## CH2CCHC* on Al-terminated θ-CuAl2(001)
rev-vdW-DF2 results
remark: the surface itself rearranges
shortest bond from adsorbate C to surface Al: 1.98 Å
shortest bond from adsorbate C to surface Cu: 2.04 Å
longest C-C bond length within the adsorbate: 1.49 Å
C-H bond length within the adsorbate: 1.10 Å